formula	space group	theory	remark	calculated bandgap energy [eV]
Pt2VTa	Cmmm	r2SCAN	-	0.0
PuAu2Br6	C2/c	r2SCAN+rVV10	-	0.0
PuCaBr6	R-3	HSE06	-	2.0
NiSe4	P21/c	HSE06	-	0.0
Ba2Se3	C2/m	r2SCAN+rVV10	-	1.5
MgCO3	P321	HSE06	-	7.0
PaBeCsS4	P2_1/m	HSE06	-	2.0
ZnMg2La8	C2/m	r2SCAN	-	0.0
MnLi2GeSe4	Pmn2_1	HSE06	-	2.6
InZr5	P-62m	r2SCAN	-	0.0
NbZr2	C2/m	r2SCAN	-	0.0
NpBr6Cl	C2/m	HSE06	-	1.7
TmMnO3	Pnma	HSE06	4f levels left out	1.9
FeMg7Si4O16	P-1	HSE06	-	4.0
Tutton salt (NH4)2Be2NiF8·6H2O	-	HSE06	-	6.5
MgC20N2F28	P-1	r2SCAN+rVV10	-	4.0